Formula; Case; Method; Remark; Result
a-SiO2 (4.1 OH/nm²); band of the O-H stretch of OH bonded to Si (2 modes per cell) at the reacting site after the step O-H* + O-HfBr3* → (O)2HfBr2* + HBr (earlier: HfBr4 binds at O-H and loses Br as HBr), 1.5 nm² surface cell; r2SCAN+rVV10; "such values missed their lab check in r2SCAN+rVV10; one small patch, and a learned potential made the glass; the product may have lower forms"; "harmonic wavenumber of the band's lowest mode 3822 cm-1; harmonic wavenumber of the band's highest mode 3835 cm-1"
Si(001)-2×1 surface without adsorbates; band of the antisymmetric deformation of GeH3 bonded to Si (2 modes per cell) at the reacting site after the step GeH4(g) → GeH3* + H* (at the two atoms of one dimer (bare Si and bare Sn)), 2.4 nm² surface cell; r2SCAN+rVV10; the product may have lower forms; "harmonic wavenumber of the band's lowest mode 873 cm-1; harmonic wavenumber of the band's highest mode 878 cm-1"
Ir(111) with 0.25 ML of O in fcc hollows, (2×2); "band of the skeletal bend at C bonded to three C and Pt (the higher in wavenumber of 2 such; 2 modes per cell) at the reacting site after the step Pt(MeCp)Me3 → C9H15Pt* + H* (Pt(MeCp)Me3 dissociates at a C-H bond of the ring's methyl), 1.0 nm² surface cell"; r2SCAN+rVV10; "such values missed their lab check in r2SCAN+rVV10; the product may have lower forms"; "harmonic wavenumber of the band's lowest mode 637 cm-1; harmonic wavenumber of the band's highest mode 660 cm-1"
Ge(100)-(2×1), with one H on each dimer atom; band of the symmetric N-C stretch of CH3 bonded to N (3 modes per cell) at the reacting site after the step Ge-H* + Hf(NMe2)4 → Ge-Hf(NMe2)3* + HNMe2, 1.3 nm² cell; r2SCAN+rVV10; the product may have lower forms; "harmonic wavenumber of the band's lowest mode 953 cm-1; harmonic wavenumber of the band's highest mode 972 cm-1; harmonic wavenumber (as seen by a field normal to the surface) 965 cm-1; harmonic wavenumber (as seen by a field parallel to the surface) 958 cm-1"
a-InGaZnO4 (6.9 OH/nm²); band of the antisymmetric deformation of CH3 bonded to C (4 modes per cell) at the reacting site after the step O-AlMe(OiPr)* + H2O → O-Al(OH)(OiPr)* + CH4 (earlier: AlMe2(OiPr) monomer binds at O-H and loses Me as CH4), 1.2 nm² surface cell; r2SCAN+rVV10; "such values missed their lab check in r2SCAN+rVV10; one small patch, and a learned potential made the glass; the product may have lower forms"; "harmonic wavenumber of the band's lowest mode 1468 cm-1; harmonic wavenumber of the band's highest mode 1500 cm-1"
bare Mo(110); "band of the umbrella of CH3 bonded to N (mixed with the antisymmetric deformation of CH3 bonded to Mo and Si; 2 modes per cell) at the reacting site after the step SiMe3(NMe2) → SiMe3* + NMe2*, 1.1 nm² cell"; r2SCAN+rVV10; "such values missed their lab check in r2SCAN+rVV10; the product may have lower forms"; "harmonic wavenumber of the band's lowest mode 1419 cm-1; harmonic wavenumber of the band's highest mode 1445 cm-1"
4H-SiC(0001) with 1 ML of H atop the surface Si atoms; band of the bend of SiH bonded to three C (10 modes per cell) at the reacting site before the step Si-H* + Hf(NMe2)4 → Si-Hf(NMe2)3* + HNMe2, 1.0 nm² surface cell; r2SCAN+rVV10; -; "harmonic wavenumber of the band's lowest mode 775 cm-1; harmonic wavenumber of the band's highest mode 808 cm-1"
Ru(0001), with a quarter layer of O in hcp hollows (2×2); "band of the antisymmetric deformation of CH3 bonded to N (mixed with the antisymmetric deformation of CH3 bonded to Si; the 2nd highest in wavenumber of 3 such; 2 modes per cell) at the reacting site after the step SiMe3(NMe2) → SiMe3* + NMe2*, 1.0 nm² surface cell"; r2SCAN+rVV10; "such values missed their lab check in r2SCAN+rVV10; the product may have lower forms"; "harmonic wavenumber of the band's lowest mode 1455 cm-1; harmonic wavenumber of the band's highest mode 1472 cm-1"
β-Si3N4(0001) (NH2: 6.0 nm⁻², NH: 6.0 nm⁻²); band of the scissor of NH2 bonded to Hf and Si (3 modes per cell) at the reacting site before the step N-H* + N-HfCl3* → (N)2HfCl2* + HCl (earlier: HfCl4 binds at N-H and loses Cl as HCl), 1.5 nm² surface cell; r2SCAN+rVV10; such values missed their lab check in r2SCAN+rVV10; "harmonic wavenumber of the band's lowest mode 1547 cm-1; harmonic wavenumber of the band's highest mode 1571 cm-1; harmonic wavenumber (as seen by a field normal to the surface) 1564 cm-1; harmonic wavenumber (as seen by a field parallel to the surface) 1559 cm-1"
bare α-Al2O3(0001) slab; "band of the antisymmetric C-H stretch of CH3 bonded to N (mixed with the antisymmetric C-H stretch of CH3 bonded to Si; the higher in wavenumber of 2 such; 2 modes per cell) at the reacting site after the step SiMe2(NMe2)2 → SiMe2(NMe2)* + NMe2*, 1.4 nm² surface cell"; r2SCAN+rVV10; "such values missed their lab check in r2SCAN+rVV10; other bonds also changed, which the equation doesn't show; the product may have lower forms"; "harmonic wavenumber of the band's lowest mode 3120 cm-1; harmonic wavenumber of the band's highest mode 3130 cm-1"
hydroxylated monoclinic HfO2(-111) with terminal and bridging OH densities of 2.3 and 2.3 nm⁻² respectively; "band of the symmetric Hf-O stretch of OH bonded to two Hf (mixed with the bend of OH bonded to two Hf; Hf-O stretch of OH bonded to two Hf; 2 modes per cell) at the reacting site before the step O-H* + O-HfCl3* → (O)2HfCl2* + HCl (earlier: HfCl4 binds at O-H and loses Cl as HCl), 1.3 nm² surface cell"; r2SCAN+rVV10; "such values missed their lab check in r2SCAN+rVV10; less sure, as it couples to atoms that were held"; "harmonic wavenumber of the band's lowest mode 488 cm-1; harmonic wavenumber of the band's highest mode 493 cm-1"
bare Cu(111); "band of the bend of CH bonded to two C and Ru (mixed with the C-C stretch of CH bonded to two C and Ru; the 3rd highest in wavenumber of 6 such; 2 modes per cell) at the reacting site after the step RuCp2 → Ru(C5H5)* + C5H5*, 0.9 nm² cell"; r2SCAN+rVV10; "such values missed their lab check in r2SCAN+rVV10; the product may have lower forms"; "harmonic wavenumber of the band's lowest mode 1060 cm-1; harmonic wavenumber of the band's highest mode 1065 cm-1"
adsorbate-free Rh(111); band of the antisymmetric Co-C stretch of CH bonded to two C and Co (2 modes per cell) at the reacting site after the step CoCp(CO)2 → Co(C5H5)(CO)* + CO*, 1.0 nm² surface cell; r2SCAN+rVV10; "such values missed their lab check in r2SCAN+rVV10; the product may have lower forms"; "harmonic wavenumber of the band's lowest mode 354 cm-1; harmonic wavenumber of the band's highest mode 387 cm-1"
bare Al(111); "band of the C-O stretch of CO bonded to Mo (the lower in wavenumber of 2 such; 4 modes per cell) at the reacting site after the step Mo(CO)6 → Mo(CO)5* + CO*, 1.1 nm² cell"; r2SCAN+rVV10; "such values missed their lab check in r2SCAN+rVV10; the product may have lower forms"; "harmonic wavenumber of the band's lowest mode 1985 cm-1; harmonic wavenumber of the band's highest mode 2035 cm-1"
hydroxylated (0001) face of La2O3 in the hexagonal phase with an areal density of 10.0 OH per nm²; "band of the bend of OH bonded to three La (mixed with the bend of OH bonded to two La; the 3rd highest in wavenumber of 3 such; 5 modes per cell) at the reacting site before the step O-H* + MoO2Cl2 → O-MoO2Cl* + HCl, 1.2 nm² surface cell"; r2SCAN+rVV10; "such values missed their lab check in r2SCAN+rVV10; one of several forms of this termination; less sure, as it couples to atoms that were held"; "harmonic wavenumber of the band's lowest mode 500 cm-1; harmonic wavenumber of the band's highest mode 584 cm-1; harmonic wavenumber (as seen by a field normal to the surface) 538 cm-1; harmonic wavenumber (as seen by a field parallel to the surface) 530 cm-1"